Calculated properties

Calculations on CaBaSb (space group P4/nmm, No. 129) with GGA-PBEsol (remark: without LO-TO splitting) yield an ω_max(Γ) of 204 cm⁻¹.
Calculations on a substitutional S impurity at the P site (S_P) in In3PSb2 (space group P-3m1, No. 164) (1/4 substitution) with GGA-PBEsol yield a D(E) averaged from about 0.4 eV below to about 0.4 eV above EF of 0.476 states/eV per atom.
Calculations on a slab model of the (110) surface of Al5Cu (approximately 9 Å thick, {111} in cubic notation, with magnesium replacing the outermost aluminum) with HSEsol yield a D(E) averaged from about 0.2 eV below to about 0.2 eV above EF of 0.369 states/eV per atom.
With PET-OMat-S (machine-learned potential), we obtain for Ti2NbCo4Ag (space group P2/m) a formation enthalpy of -0.17 eV/atom.
Calculations on a neutral vacant O site (Vac_O) (site 2 of 2) in HCrO2 (space group Cc, No. 9) (periodic cell with 32 atoms) with vdW-DF-C09 yield a total magnetization of the cell of 0.000 μB and a maximum local spin moment of 3.081 μB.
Calculations on the (110) surface of ZrTi4Fe5 (space group P4/mmm) (8.4 Å film) with r²SCAN yield an average distance from each atom to its closest neighbor of 2.469 angstrom, a slab thickness d between the centres of the outermost atoms of 6.967 angstrom and a closest atom–atom distance of 2.389 angstrom.
With LAK, we obtain for a neutral vacant Hf site (Vac_Hf) (site 2 of 2) in GaHf2C (space group R3m, No. 160) (vs. pure elements, 28 atoms/cell) (remark: doubtful: it includes the strain energy of another functional's geometry) a formation enthalpy of 4.92 eV.
With HISS, we obtain for an atomically thin sheet of ordered Hf0.8Zr0.2Se2 (space group C2/m, No. 12) (number of layers: 2) an IP of 6.42 eV.
Calculations on the (010) face of ordered Rb0.5K0.5Au (space group Amm2, No. 38) (7.0-Å-thick slab) with GGA-PBEsol (remark: doubtful: the cells may differ in a second way, such as a distortion that only some of them made, so their differences needn't come from the stated change) yield a specific surface energy of 0.36 J/m2.
Calculations on the (001) face of LaCaSi2 (space group Cmcm, No. 63) (13.1-Å-thick slab) with HSE (remark: doubtful: it includes the strain energy of another functional's geometry) yield a specific surface energy of 0.97 J/m2.
Calculations on a substitutional Si impurity at the Cu site (Si_Cu) in SnZnCu2Se4 (space group I-42m, No. 121) (25% Si substitution) with r²SCAN yield an a-axis lattice constant of 5.807 angstrom, a lattice constant c of 11.65 angstrom, a mean dopant-site bond length (CN = 4) of 2.315 angstrom and a ΔV_atom/V_atom of 6.212 %.
With LDA, we obtain for Si substituting for Al in Sc4AlN3 (space group P63/mmc) (25% Si) a D(E) averaged from about 0.4 eV below to about 0.4 eV above EF of 0.256 states/eV per atom.
With GGA-PBEsol, we obtain for a substitutional Ta impurity at the Zr site (Ta_Zr) in cubic Laves phase Mo2Zr (1/8 substitution) a D(E) averaged from about 0.4 eV below to about 0.4 eV above EF of 0.622 states/eV per atom.
Calculations on the (101) face of Al2BaTe4 (space group P4/nbm, No. 125) (10.5-Å-thick slab) with r²SCAN (remark: doubtful: the cells may differ in a second way, such as a distortion that only some of them made, so their differences needn't come from the stated change) yield an IP of 5.45 eV.
Calculations on a substitutional Mg impurity at the Al site (Mg_Al) in NiAs-type AlP (1/18 substitution) with PET-OMat-S (machine-learned potential) yield a substitution energy of 0.10 eV.
With MACE-MPA-0 (machine-learned potential), we obtain for Zr3Co2Cu3 (space group P-62m) a K0 of 134 GPa.
Calculations on a neutral Al-on-Ag antisite (Al_Ag) in Al2Cu2Ag (space group P4/mbm, No. 127) (vs. pure elements, 40 atoms/cell) with HSE (remark: doubtful: it includes the strain energy of another functional's geometry) yield a formation enthalpy of 0.55 eV.
Calculations on Y2CuTe (space group Cmcm) with PET-OMat-S (machine-learned potential) (remark: without LO-TO splitting) yield an ω_max(Γ) of 174 cm⁻¹.
Calculations on a substitutional Se impurity at the I site (Se_I) in a sheet of RhClI2 (1/16 substitution) with PET-OMat-S (machine-learned potential) yield a substitution energy of 0.56 eV.
Calculations on Ti2MoWAg6Al6 (space group Fmmm) with rMS-RPBEl (remark: doubtful: it includes the strain energy of another functional's geometry) yield a mixing energy relative to TiMoAg3Al3 and TiWAg3Al3 in the Pmmm structure of -0.345 meV/atom.
Calculations on a neutral vacant O site (Vac_O) (next to 1 Ta) in Ta2Ba3NaO9 (space group P-3m1, No. 164) (periodic cell with 45 atoms) with HISS yield a D(E) averaged from about 0.4 eV below to about 0.4 eV above EF of 0.385 states/eV per atom.
With GGA-PBEsol, we obtain for Pd2Ta3 (space group I4/mmm, No. 139) a K0 of 219 GPa.
Calculations on a neutral Co-on-Ni antisite (site 1 of 4) in Co3Ni4Al7 (space group Pm) (28-atom cell, from the pure elements) with r²SCAN (remark: doubtful: the cells may be in different spin or electronic states, so their differences needn't come from the stated change) yield a formation enthalpy of -0.31 eV.
Calculations on a neutral vacant N site (Vac_N) in Z phase (CrNbN) (periodic cell with 24 atoms) with GGA-PBEsol yield a D(E) averaged from about 0.4 eV below to about 0.4 eV above EF of 0.478 states/eV per atom.
With r²SCAN, we obtain for a substitutional Ti impurity at the Ta site (Ti_Ta) in Nb3Ta2HfN6 (space group P-6m2, No. 187) (1/8 substitution) a D(E) averaged from about 0.4 eV below to about 0.4 eV above EF of 0.226 states/eV per atom.
Calculations on a substitutional Ti impurity at the Mo site (Ti_Mo) (site 2 of 2) in Mo2Zn3O9 (space group P21/m, No. 11) (1/4 substitution) with B1WC (remark: doubtful: the moment doesn't fit the electron count, so bands are partly filled on this k-mesh) yield a calculated max. energy gap near EF of 2.882 eV, a calculated gap between the highest occupied and lowest unoccupied levels of 0.000 eV, a total magnetization of the cell of 1.001 μB and a maximum local spin moment of 0.550 μB.
With HSE, we obtain for neutral H in an interstitial position (H_i) in Ru3Ba2O10 (space group P-1, No. 2) (vs. pure elements, 30 atoms/cell) (remark: doubtful: it includes the strain energy of another functional's geometry) a formation enthalpy of -2.18 eV.
With HSE, we obtain for a substitutional Mn impurity at the Ir site (Mn_Ir) in NiIr4 (space group C2/m, No. 12) (1/24 substitution) (remark: doubtful: it includes the strain energy of another functional's geometry) a substitution energy of -2.64 eV.
With PET-OMat-S (machine-learned potential), we obtain for the (001) surface of LaPt2Ge (space group Cmcm) (12.5 Å film) a specific surface energy of 0.92 J/m2.
Calculations on the (10-11) surface of Sr4HgPb2 (space group R-3m) (9.6 Å film) with HSE12 yield an electron work function of 2.83 eV.
Calculations on Sn substituting for Al (site 2 of 5) in GaAl5As3Sb3 (space group Pm) (1 in 20) with r²SCAN yield an a-axis lattice constant of 7.280 angstrom, a b of 4.218 angstrom, a lattice constant c of 10.28 angstrom, a mean dopant-site bond length (CN = 4) of 2.732 angstrom and a ΔV_atom/V_atom of 1.380 %.
With AM05, we obtain for InAu2Ca (space group Fm-3m, No. 225) a D(E) averaged from about 0.4 eV below to about 0.4 eV above EF of 0.367 states/eV per atom.